Q: What does transition-state theory on r2SCAN+rVV10 give for the reaction C-H* + RuO4 → C-(RuO4·H)* at a full inhibitor layer of HCOOH (bound by HCOOH + OH* → CHO2* + H2O; 1.4 per nm²) on methylated amorphous SiO2 (a model of SiOCH), with 2.8 Si-CH3 and 1.4 OH per nm² (1.45 nm² cell, gas at 10 Pa) (remark: not checked against measurements; one patch of a glass that a learned potential made; the slab may have a lower form; with estimated vibrations)?
A: The log10 of the net rate per site in s⁻¹ at 150 °C, ignoring competing reactions is -9.3, the log10 of the net rate per site in s⁻¹ at 250 °C, ignoring competing reactions is -7.5 and the log10 of the net rate per site in s⁻¹ at 350 °C, ignoring competing reactions is -6.3.